First-principles data

Q: What does transition-state theory on HSE06-D3(BJ)//r2SCAN+rVV10 give for the reaction Cl* + H* → HCl(g) (recombinative desorption) at the two atoms of one dimer (Ge-Cl and Ge-H) on otherwise bare Ge(001)-(2×1) strained −1.5% in plane (periodic surface cell, 2.48 nm²) (remark: r2SCAN+rVV10 missed its lab check on barriers; the products lie above the transition state)?
A: The log₁₀ of the first-order rate constant for barrier crossing at 300 °C, in s⁻¹ is -0.8, the log₁₀ of the first-order rate constant for barrier crossing at 400 °C, in s⁻¹ is 1.2 and the log₁₀ of the first-order rate constant for barrier crossing at 500 °C, in s⁻¹ is 2.8.

Task: estimate the ωB97M-V/C-PCM//B3LYP-D4 result for the aqueous cleavage of the B-O bond of B(OH)2-OSi(OH)3 (a cluster model of borosilicate glass) by water (helped by H2PO4⁻) (3 further explicit waters, etchant at 1 mol/L, associative path) (remark: this method missed its lab check; the change with temperature is unreliable).
Answer: decadic logarithm of the Eyring–Polanyi rate per bond in s⁻¹ at 80 °C with etchant at 1 mol dm⁻³ 7.2 and decadic logarithm of the Eyring–Polanyi rate per bond in s⁻¹ at 160 °C with etchant at 1 mol dm⁻³ 6.2

Task: estimate the a collision-limit estimate on ωB97M-V//PBE0-D3(BJ) result for the gas-phase reaction LiH → Li + H (remark: not checked against measurements).
Answer: upper-bound log10 k(p→∞) at 200 °C, with k in s⁻¹ -12.3, upper-bound log10 k(p→∞) at 300 °C, with k in s⁻¹ -7.6 and upper-bound log10 k(p→∞) at 400 °C, with k in s⁻¹ -4.2

Q: What does DFT (r2SCAN) give for a freestanding NW (wire axis ∥ [110], D = 0.96 nm) of Rh (space group Fm-3m) (14 atoms per unit cell, T = 300 K, transport along the wire axis) (remark: not checked against measurements; magnetic here, unlike the bulk, perhaps spuriously; functionals differ widely on its moments)?
A: The conductance in the ballistic limit is 15.5 G₀, the ballistic conductance per unit area is 1.67 ×10¹⁵ S/m², the (G$_{bal}$/A)/(G$_{bal}$/A)_bulk is 0.722, the σ/σ$_{bulk}$ in the constant relaxation time approximation with τ = τ$_{bulk}$ is 0.569 and the G↑/(G↑ + G↓) in the ballistic limit (↑ = majority spin) is 55 %.

Task: estimate the r2SCAN+rVV10 result for Sc,Ta-codoped polar orthorhombic Hf$_{0.5}$Zr$_{0.5}$O$_{2}$ (Pca2₁) with 3.12% Sc and 3.12% Ta on the cation sites (no applied stress, one SQS realization with cell contents Hf$_{15}$Zr$_{15}$ScTaO$_{64}$).
Answer: Z*(Sc), mean 4.05 e, Z*(Hf), mean 5.26 e, Z*(Zr), mean 5.33 e, Z*(Ta), mean 6.26 e and Z*(O), mean -2.64 e

Q: What does rev-vdW-DF2//r2SCAN+rVV10 give for Cl atom adsorbed on the amorphous HfO$_{2}$ surface at 6.7 OH/nm² (surface concentration 0.84E14 cm-2) (remark: not checked against measurements; one small patch, and a learned potential made the glass)?
A: The E$_{ads}$ (negative for stable adsorption) is -1.48 eV and the binding energy relative to ½ Cl$_{2}$ (negative = more stable than ½ Cl$_{2}$) is -0.06 eV.

Task: estimate the DFT (r2SCAN) result for a Gd$_\text{Ga}$ center in α-Ga$_{2}$O$_{3}$.
Answer: distance between Gd and its nearest neighbor O in the +1 charge state 2.13 Å, Gd displacement from the ideal lattice site, charge state +1 0.34 Å, distance between Gd and its nearest neighbor O in the 0 charge state 2.13 Å and Gd displacement from the ideal lattice site, charge state 0 0.28 Å

Task: estimate the DFT-PBEsol result for Sb-doped zinc-blende GaN (8.33% of cations replaced) (no applied stress, one SQS realization with cell contents Ga$_{44}$Sb$_{4}$N$_{48}$) (remark: not checked against measurements).
Answer: lattice parameter a 4.553 Å

Q: What does r2SCAN+rVV10 give for the reaction CH3* + H* → CH4(g) (recombinative desorption) at two neighbouring rebonded atoms at a step's foot (Si-CH3 and Si-H) on Si(001)-(2×1) with SB steps having rebonded edges and H passivation away from the reaction site (periodic surface cell, 4.73 nm²)?
A: The TS distance between the C and H atoms that become bonded is 1.33 Å, the transition-state interatomic distance of the Si–C bond broken in the reaction is 2.16 Å, the transition-state interatomic distance of the Si–H bond broken in the reaction is 2.01 Å and the lower bound on the TS imaginary frequency is 1124 cm^-1.

Task: estimate the one-shot HSE06 on r2SCAN+rVV10 orbitals and geometries result for a free-standing (101) film of 6 cation layers cut from anatase (I41/amd) TiO2 (bare) (remark: not checked against measurements).
Answer: surface energy γ (mean of both faces) 0.59 J/m^2

Task: estimate the transition-state theory on optB88-vdW//r2SCAN+rVV10 result for the reaction MoCl5 → MoCl4* + Cl* on bare TiN(100) (1.16 nm² cell, gas at 10 Pa) (remark: r2SCAN+rVV10 missed its lab check on sticking probabilities).
Answer: Arrhenius activation energy E$_{a}$ with the adsorbed state as initial state, T = 250 °C 0.83 eV, decadic logarithm of the rate coefficient in s⁻¹ for reaction out of the adsorbed state at 250 °C 4.8, common logarithm of the rate coefficient for the reverse process (per second) at 250 °C 1.9 and log10 of the forward turnover frequency in s⁻¹ at 250 °C, neglecting the reverse reaction 4.1

Task: estimate the rev-vdW-DF2 result for atomic I adsorbed on Ni/Si-terminated NiSi(010) (axes b < a < c) (remark: this method missed its lab check).
Answer: adsorption energy (negative values indicate binding) -2.70 eV and formation energy with HI(g) and H$_{2}$(g) as reference states -1.57 eV

Task: estimate the r2SCAN+rVV10 result for the reaction [C5H14NSi]* + HfCl4 → Cl* + [C5H14NSi]HfCl3* at a full inhibitor layer of (dimethylamino)trimethylsilane (bound by SiMe3(NMe2) → SiC5H14N* + ½ H2; 1.8 per nm²) on bare Pt(111) (1.67 nm² cell) (remark: not checked against measurements; the top may be a constrained point on the way into the layer).
Answer: transition-state energy relative to the separated reactants -0.26 eV

Q: What does r2SCAN+SOC give for YCu4In (space group F-43m) (r2SCAN structure) (remark: its Fermi surface is small, so slight doping could change this greatly)?
A: The average carrier speed at the Fermi level is 4.31 ×10⁵ m/s.

Q: What does hybrid DFT (HSE06) give for the nitrogen–vacancy pair moving on the oxygen sublattice in α-quartz GeO$_{2}$ (space group P3$_{1}$21) (path: the lowest for long-range travel, charge -1) (remark: not checked against measurements)?
A: The E$_{m}$ is 3.50 eV.

Q: What does r2SCAN+rVV10//rev-vdW-DF2 give for the step in which adsorbed RuCl2(CO)3 and adsorbed B react to give adsorbed RuCl(CO)3 and adsorbed BCl on Ru(0001) (remark: this method puts whole depositions too far uphill)?
A: The energy of reaction with all species adsorbed separately is -0.49 eV.

Q: What does B2GP-PLYP-D3(BJ)//ωB97X-D3(BJ) give for gaseous WCl4Br (name: bromotetrachlorotungsten) (remark: not checked against measurements)?
A: The vertical ionization potential is 8.35 eV, the adiabatic ionization energy is 8.30 eV, the EA_v is 3.00 eV, the EA (adiabatic) is 3.29 eV and the vertical photodetachment energy of the anion is 3.46 eV.

Task: estimate the optB88-vdW//rev-vdW-DF2 result for the reaction Ta(CH3)3(NH3)Cl2* → Ta(CH3)2(NH3)Cl2* + CH3* on N-terminated ε-TaN(10-11) (remark: this method puts whole depositions too far uphill).
Answer: energy of reaction with all species adsorbed separately -1.35 eV

Q: What does r2SCAN ΔSCF give for the Ge$_\text{Si}$-Vac$_\text{Si}$ complex in beta-Si$_{3}$N$_{4}$ (space group P6$_{3}$/m) (charge -2, on the N site with 3 Si at 1.73 Å, atom: N with 2 Si at 1.62 to 1.63 Å, 1.9 Å from the defect) (remark: such values missed their lab check)?
A: The N 1s core-level shift relative to the same site in the perfect crystal is -3.55 eV, the ΔE$_{B}$(N 1s) relative to the perfect-crystal N site average is -3.44 eV, the initial-state term of ΔE$_{B}$(N 1s) (defective minus perfect crystal, same site) is -3.36 eV and the final-state contribution to the N 1s core-level shift relative to the same site in the perfect crystal is -0.19 eV.

Q: What does hybrid DFT (HSE06) give for Al on Si's site next to Al on Si's site in α-quartz SiO2 (space group P3221) (charge -1, spin 1/2, about C1 symmetry, nucleus: O with 1 Si at 1.58 Å and 1 Al at 1.71 Å, 2.67 Å from the atom with the most spin)?
A: The p-orbital spin population in the atom's PAW sphere is 0.037 electrons.

Task: estimate the harmonic transition-state theory on rev-vdW-DF2 result for Nb(CH$_{3}$)$_{2}$* → Nb(CH$_{3}$)* + CH$_{3}$* on Si-terminated NbSi$_{2}$(10-12) (remark: this method missed its lab check on barriers).
Answer: log10(k$_{rev}$/s⁻¹) at 300 °C, per site at unit coverages 7.1

Q: What does HSE06-D3(BJ)//r2SCAN+rVV10 give for the reaction O-H* + Ru(EtCp)2 → O-Ru(EtCp)* + EtCpH (Ru(EtCp)2 = bis(ethylcyclopentadienyl)ruthenium) on a-MoO$_{3}$ with 4.1 OH/nm² (Mo native oxide model) (simulation cell cross-section 1.46 nm²) (remark: not checked against measurements; one patch of a glass that a learned potential made)?
A: The reaction energy from the separated reactants to the adsorbed products is -0.57 eV, the net reaction energy with reactants and products at infinite separation is 0.58 eV, the overall energy change from isolated reactants to isolated products (with annealing of the surface) is 0.44 eV and the gaseous product desorption energy is 1.16 eV.

Q: What does HSE06 on r2SCAN+rVV10 geometries give for polar orthorhombic (Pca21) HfO2 with Mg on 3.12% of the cation sites and compensating vacancies on 1.56% of the O sites (clamped to the polar phase's (001) plane at -3% biaxial strain, in its own lowest orientation, one quasi-random Hf31MgO63 cell) (remark: not checked against measurements)?
A: The energy relative to the polar o-phase (Pca2_1) film is -72.1 meV per formula unit.

Task: estimate the r2SCAN+rVV10//rev-vdW-DF2 result for the Mo$_{2}$N(001) slab (β phase, Mo/N termination) with MoBr$_{2}$ adsorbed (remark: the same calculation in rev-vdW-DF2 missed its lab check).
Answer: formation energy w.r.t. Mo(s) + HBr(g) + H$_{2}$(g) -3.13 eV

Task: estimate the DFT (r2SCAN) result for scandium-doped Hf$_{0.5}$Zr$_{0.5}$O$_{2}$, monoclinic P21/c polymorph, 6.25% cation-site substitution, 1.56% of O sites vacant as compensation (in-plane lattice fixed to the polar phase's (001) plane at +2% biaxial strain, most stable orientation of this phase, one Hf$_{15}$Zr$_{15}$Sc$_{2}$O$_{63}$ special quasirandom structure) (remark: not checked against measurements).
Answer: energy relative to the polar o-phase (Pca2_1) film -87.2 meV per formula unit

Q: What does optB86b-vdW give for the PtSe$_{2}$ (top)/SnS$_{2}$ (bottom) bilayer with antiparallel alignment and AbC BaC stacking (site order bottom to top, uppercase = anion, coherently strained layers) (remark: not checked against measurements)?
A: The absolute VBM position (referenced to the vacuum above) is -5.796 eV and the vacuum-aligned CBM (top-side vacuum reference) is -5.571 eV.

Task: estimate the PBE0-D3(BJ)//ωB97X-D3(BJ) result for the gas-phase dissociative electron attachment e⁻ + GeMeF3 → GeMeF2⁻ + F (remark: not checked against measurements).
Answer: minimum energy thermochemically required for the reaction at 0 K 2.97 eV

Task: estimate the RPBE//r2SCAN+rVV10 result for the reaction EtSH → C2H5S* + H* (EtSH = ethanethiol) on clean Mo(110) (simulation cell cross-section 1.12 nm²) (remark: not checked against measurements).
Answer: reaction energy from the separated reactants to the adsorbed products -2.44 eV

Task: estimate the RPBE//r2SCAN+rVV10 result for the reaction Si2H6(g) → SiH3* + SiH3* (dissociative adsorption) at the two atoms of one dimer (bare Si and bare Si) on H-covered silicon (001) surface with 2×1 periodicity, apart from the reaction site, containing one As atom in the nearest like top-layer site not bonded to the reaction site (As left uncapped by H, simulation cell 2.36 nm² in area) (remark: r2SCAN+rVV10 missed its lab check on barriers).
Answer: surface reaction barrier from the adsorbed reactant, E$_{act}$ 0.53 eV, transition-state energy relative to the separated reactants 0.65 eV, reverse activation barrier E$_{a}$(rev) 2.56 eV and energetic span δE, max(E$_{j}$ − E$_{i}$) with state j after state i 0.65 eV

Task: estimate the r2SCAN-D4//ωB97M-V result for the gas-phase reaction Ru(acac)3 → Ru(acac)2(CH3) + CH3C(O)CHCO (acac: acetylacetonate) (remark: the same calculation in ωB97M-V missed its lab check on main-group barriers; the saddle lies below the separated products; a bond opens before this saddle, over an unknown barrier).
Answer: enthalpy of activation at 298 K for a single step 207.6 kJ mol⁻¹

Q: What does HSE06 on r2SCAN geometries give for an O atom (bonded to 3 In and 1 Zn at 2.06 to 2.35 Å) in amorphous In-Zn oxide (In:Zn = 2:1) (defect-free, quenched sample 2) (remark: such values missed their lab check; a learned potential made the glass)?
A: The ¹⁷O quadrupolar coupling constant C_Q is 4.45 MHz.

Task: estimate the DFT (r2SCAN) result for an O atom (neighbours Ga at 1.85 Å (which has 4 O), In at 2.16 Å (6 O), In at 2.24 Å (6 O), Zn at 2.30 Å (4 O); 2.74 Å from the defect) at interstitial H (charge 0; as H on metal; nearest metals Zn at 1.8 Å, In at 2.7 Å, In at 3.0 Å, Zn at 3.4 Å and Zn at 3.5 Å) in reduced-density amorphous InGaZnO$_{4}$ (ρ = 5.24 g cm⁻³) (remark: a learned potential made the glass; this form is never the stable one in HSE06).
Answer: spin-up minus spin-down s-electron count in the atomic PAW sphere 0.002 electrons and p-orbital spin population in the atom's PAW sphere 0.059 electrons